At the r2SCAN+rVV10 level, amorphous Si–Al–Hf–O (17.5 at.% Si, 10.2 at.% Al, 7.4 at.% Hf and 65 at.% O) (remark: a learned potential made the glass) shows a density of 3.987 g/cm³, a Young's modulus of 105 GPa, a mean coordination of the cations of 4.53, a mean bond length of 1.805 Å and a formation energy of -3.16 eV/atom.

According to r2SCAN+rVV10, amorphous GeSiSbTe (atomic ratio Ge:Si:Sb:Te = 25:7:20:48) (remark: a learned potential made the glass) has a density of 5.391 g/cm³, a Young's modulus of 24.1 GPa, a mean coordination of 2.91, a mean bond length of 2.725 Å and a formation energy of 0.0588 eV/atom.

At the r2SCAN+rVV10 level, amorphous SiTe (atomic ratio Si:Te = 42:58) (remark: a learned potential made the glass) shows a density of 4.272 g/cm³, a Young's modulus of 23.6 GPa, a mean coordination of 2.85, a mean bond length of 2.509 Å and a formation energy of 0.0342 eV/atom.

According to r2SCAN+rVV10, amorphous Ge34Te45Se21 (remark: a learned potential made the glass) has a density of 5.123 g/cm³, a Young's modulus of 21.3 GPa, a mean coordination of 2.73, a mean bond length of 2.595 Å and a formation energy of -0.0157 eV/atom.

According to a learned potential, amorphous Si60Al40 oxynitride with 30% N has a density of 2.724 g/cm³, a number density of 81.31 atoms/nm³ and a mean coordination of the cations of 4.086.

At the r2SCAN+rVV10 level, amorphous GeSbTeSe (atomic ratio Ge:Sb:Te:Se = 11:9:56:24) (remark: a learned potential made the glass) shows a density of 5.284 g/cm³, a Young's modulus of 16.4 GPa, a mean coordination of 2.42, a mean bond length of 2.668 Å and a formation energy of -0.00180 eV/atom.

According to a learned potential, amorphous GeSiSe (atomic ratio Ge:Si:Se = 22:11:67) has a density of 3.594 g/cm³, a number density of 30.07 atoms/nm³ and a mean coordination of 2.658.

At the r2SCAN+rVV10 level, amorphous Hf–Zr–La–O (18.3 at.% Hf, 11.9 at.% Zr, 3.7 at.% La and 66 at.% O) (remark: a learned potential made the glass) shows a density of 7.521 g/cm³, a Young's modulus of 119 GPa, a mean coordination of the cations of 6.36, a mean bond length of 2.156 Å and a formation energy of -3.71 eV/atom.

According to r²SCAN, amorphous CoNbFe (atomic ratio Co:Nb:Fe = 81:11:8) (remark: a learned potential made the glass) has a density of 8.800 g/cm³, a mean coordination of 12.6, a mean bond length of 2.567 Å and a formation energy of 0.0832 eV/atom.

At the r2SCAN+rVV10 level, amorphous Zn–In–W–O (25.5 at.% Zn, 12.8 at.% In, 4.3 at.% W and 57.4 at.% O) (remark: a learned potential made the glass) shows a density of 6.345 g/cm³, a Young's modulus of 92.8 GPa, a mean coordination of the cations of 4.78, a mean bond length of 2.035 Å and a formation energy of -1.74 eV/atom.

At the r2SCAN+rVV10 level, amorphous In59Sn24Ge17 oxide (remark: a learned potential made the glass) shows a density of 6.457 g/cm³, a Young's modulus of 112 GPa, a mean coordination of the cations of 5.59, a mean bond length of 2.090 Å and a formation energy of -1.78 eV/atom.

At the r2SCAN+rVV10 level, amorphous Si65La35 oxynitride with 43% N (remark: a learned potential made the glass) shows a density of 4.345 g/cm³, a Young's modulus of 105 GPa, a mean coordination of the cations of 5.01, a mean bond length of 2.099 Å and a formation energy of -2.43 eV/atom.

According to r2SCAN+rVV10, amorphous GeAsTe (atomic ratio Ge:As:Te = 32:13:55) (remark: a learned potential made the glass) has a density of 5.369 g/cm³, a Young's modulus of 23.8 GPa, a mean coordination of 2.78, a mean bond length of 2.642 Å and a formation energy of 0.0645 eV/atom.

According to r²SCAN, a-Co$_{74}$B$_{20}$P$_6$ (remark: a learned potential made the glass) has a density of 8.128 g/cm³, a mean coordination of 12.0, a mean bond length of 2.392 Å and a formation energy of -0.0264 eV/atom.

According to r2SCAN+rVV10, amorphous Hf31.4Nb1.7O66.9 (remark: a learned potential made the glass) has a density of 9.376 g/cm³, a Young's modulus of 163 GPa, a mean coordination of the cations of 6.58, a mean bond length of 2.110 Å and a formation energy of -3.69 eV/atom.

At the r2SCAN+rVV10 level, amorphous Sb19Ag5Te46Se30 (remark: a learned potential made the glass) shows a density of 5.691 g/cm³, a Young's modulus of 22.1 GPa, a mean coordination of 2.63, a mean bond length of 2.752 Å and a formation energy of -0.00490 eV/atom.